Computed values

## the reaction N(CH3)2* → CH3NCH2* + H* on Si-terminated TiSi(210) (axes b < c < a)
harmonic transition-state theory on r2SCAN+rVV10//rev-vdW-DF2 results
remark: the same calculation in rev-vdW-DF2 missed its lab check on barriers
log10 of the forward rate constant in s⁻¹ (200 °C): 3.1
log10 of the forward rate constant in s⁻¹ (300 °C): 4.8
log10 of the forward rate constant in s⁻¹ (400 °C): 6.0
log10 of the backward rate constant in s⁻¹ (300 °C, per site at unit coverages): 5.4

## gaseous HfCl2I⁻, singlet, anion of: dichloroiodohafnium
r2SCAN-D4//ωB97X-D3(BJ) results
electronic energy of the triplet relative to the singlet: 0.03 eV

## an isolated pair of neutral Se and Te atoms, lowest electronic state found, head-on collision, by centre-of-mass energy
scalar-relativistic Hartree-Fock results
remark: not checked against measurements
distance of closest approach (at 1 eV): 1.988 Å
distance of closest approach (at 3 eV): 1.889 Å
distance of closest approach (at 10 eV): 1.708 Å
distance of closest approach (at 30 eV): 1.479 Å
distance of closest approach (at 100 eV): 1.180 Å
distance of closest approach (at 300 eV): 0.922 Å

## cubic AlRu (Pm3̄m), step along [011] on the Al-terminated (100) surface, unreconstructed, one layer high, from the vicinal (6 -1 1) surface with terraces 12.6 Å wide, second lowest-energy edge termination in PBEsol at midway chemical potentials, whose least coordinated atom is Al with 4 neighbours, with 1 more Al atom per period than the crystal and its terraces would have, for the Al atom with 11 neighbours within 3.09 Å
PBEsol results
outward displacement from the bulk site (normal to the vicinal surface): -0.11 Å
mean change in its bond lengths from the bulk: -2.2 %

## otherwise chlorine-terminated Ge(001) 2x1 surface, reaction AsH3(g) → AsH2* + H* (dissociative adsorption) at the two atoms of one dimer (bare Ge and bare Ge), 2.56 nm² cell
HSE06-D3(BJ)//r2SCAN+rVV10 with a ωB97M-V cluster correction results
remark: r2SCAN+rVV10 missed its lab check on barriers
activation barrier (from the adsorbed state): 1.20 eV
transition-state energy (relative to the separated reactants): -0.15 eV
reverse barrier: 1.89 eV

## hexagonal GaN (P6₃mc), wurtzite structure, in tension along [2-1-13], other stresses relaxed
r2SCAN results
shortest Ga-N distance (among the unstrained crystal's neighbours, at the highest stress): 1.93 Å
longest Ga-N distance (among the unstrained crystal's neighbours, at the highest stress): 2.20 Å

## amorphous InGaZnO4 (cooled at 270 K/ps), In atom (bonded to 5 O; 3.42 Å from the defect) at an O vacancy holding two H (charge +2; as one H on metal and a hydroxyl; the missing O was bonded to 1 In, 1 Ga and 2 Zn; nearest metals Ga at 1.8 Å, In at 2.1 Å, Zn at 2.4 Å, Zn at 2.5 Å and In at 3.5 Å)
HSE06 on r2SCAN geometries results
remark: such values missed their lab check, which had only other elements; a learned potential made the glass
quadrupole coupling C_Q of ¹¹⁵In: -106 MHz

## rutile (TiO₂), Si_{Ti} defect
DD-RSH-CAM results
remark: a charge may not be stable
zero phonon line (electron capture at charge +1): 3.00 eV
relaxation energy (electron capture at charge +1): 1.49 eV
mean phonon energy (electron capture at charge +1): 63 meV
lower bound on the Huang Rhys factor (electron capture at charge +1): 23.7
classical barrier to nonradiative capture (electron capture at charge +1): 0.38 eV
emission peak if radiative (electron capture at charge +1): 1.51 eV

## clean Mo(110), surface Mo atom (bonded to 10 Mo, and to N of the adsorbate; 0.1 Å above the adsorbate-free surface's top heavy atom; one of 2 alike) beside intact adsorbed SiMe2(NMe2)2, coverage 0.89 per nm²
RPBE ΔSCF on r2SCAN+rVV10 geometries results
remark: its lab check passed, but had no case like this; at best metastable, as a reacted form is lower
core-level Mo 3d5/2 binding energy (from the Fermi level, calibrated to one measured line): 227.77 eV
core-level Mo 3d5/2 binding-energy shift (relative to the substrate's own line): -0.13 eV

## 180° DW on (110) in o-ZrO₂ (Pca21), with the tetragonal pattern reversed and the polar layers shifted by half a cell
r2SCAN+rVV10 results
remark: not checked against measurements
computed band gap (of a single domain, on the supercell's k-mesh): 4.44 eV
computed band gap (with the walls, on the supercell's k-mesh): 4.21 eV
valence band edge relative to a single domain's: 0.17 eV
conduction band edge relative to a single domain's: -0.06 eV

## wurtzite AlN with Sb on 8.33% of the cation sites, stress-free, one quasi-random Al44Sb4N48 cell
r2SCAN results
longitudinal sound speed along c at open circuit: 9.74 km/s

## amorphous In-Ga-Zn-O (In:Ga:Zn = 2:1:1), O atom (bonded to 3 In and 1 Zn; 3.78 Å from the defect) at an O vacancy holding one H (charge +1; as H on metal; the missing O was bonded to 1 In, 1 Ga and 1 Zn; nearest metals Ga at 1.8 Å, In at 2.3 Å, Zn at 2.6 Å, Ga at 3.3 Å and Zn at 3.5 Å)
r2SCAN results
remark: such values missed their lab check; a learned potential made the glass
quadrupole coupling C_Q of ¹⁷O: -3.07 MHz
field-gradient asymmetry η: 0.32

## the gas-phase oxidative addition Ir(EtCp) + Si2H6 → Ir(EtCp)(SiH3)2
ωB97X-D3(BJ) results
Hirshfeld charge on the Ir in the first reactant: 0.04 e
Si-Si distance (reacting bond in the second reactant): 2.33 Å
Si-Si Mayer bond order (reacting bond in the second reactant): 0.95
Hirshfeld charge on the Si at the reaction site in the second reactant: 0.2 e

## dried amorphous SiO2, with strained, exposed Si and 1.4 free OH per nm², reaction HfCl4 → HfCl3* + Cl* at a full inhibitor layer of aniline (bound by aniline → C6H6N* + H*; 1.4 per nm²), 1.45 nm² cell
HSE06-D3(BJ)//r2SCAN+rVV10 results
remark: not checked against measurements; one patch of a glass that a learned potential made; the slab has a lower form
reaction energy (from the separated reactants to the adsorbed products): -0.67 eV

## clean Ru(0001), inhibitor layer of hexafluoroacetylacetone (enol) (bound by Hhfac → C5HO2F6* + ½ H2), 1.57 nm² cell, 0.6 molecules per nm²
r2SCAN+rVV10 results
fraction of the surface covered by the molecules' van der Waals spheres: 0.28
diameter of the widest opening: 7.8 Å
mean height of the molecules' top atoms above the surface: 4.3 Å

## Ru self-diffusion along the coincidence interface of Ru(0001) with two sheets of graphene, matched at 13:16 surface cells, rotated by 13.9°, graphene strained by -1% and -1%
rev-vdW-DF2 results
remark: the same calculation in r2SCAN missed its lab check; an idealized interface; not relaxed in its magnetic state
activation energy including any defect formation (along [2-1-10]): 3.06 eV
activation energy including any defect formation (along [01-10]): 3.06 eV
activation energy in the easiest direction minus the bulk's: -2.20 eV